Simulation summary

GeHfMn (space group P-62m, No. 189), double counting: fixed, kelvin: 600 by r2SCAN+DMFT at 600 K with a fixed double counting, paramagnetic -> paramagnetic DMFT band gap 0.0 eV, maximum root-mean-square z component of the instantaneous local moment in DMFT 2.46 Bohr magnetons
spinel cobalt manganite, neutral O vacancy, O-rich limit by r2SCAN+U -> formation energy E_f 4.26 eV
(11-23)-oriented N4O2Ti9 surface (space group P-3c1, No. 165) by RPBE -> ΔE_H (RPBE) -0.939 eV
ilmenite-type LN (space group R-3, No. 148), Li vacancy by the study of a defect in HSE06 (with r2SCAN's lattice and size correction) -> HSE06 donor ionization energy 4.41 eV, HSE06 defect acceptor level above the VBM 1.20 eV, HSE06 ionization energy of the deepest defect level, measured from the nearer band edge 1.20 eV
AlO6SbTh (space group P312, No. 149) by HSE06 -> calculated smallest valence-to-conduction band separation at the same k-point 6.02 eV, density 7.05 g/cm³, signed distance to the hull of all other phases (positive above) 12 meV per atom
CrMg16O24Sr7 (space group Cm, No. 8) by r2SCAN -> bulk elastic modulus 118 GPa
BiSSbTe2 (space group R3m, No. 160) by HSE06 -> calculated smallest valence-to-conduction band separation at the same k-point 0.54 eV
CuMgO4V (space group Cmcm, No. 63) by r2SCAN -> E_form -2.28 eV atom⁻¹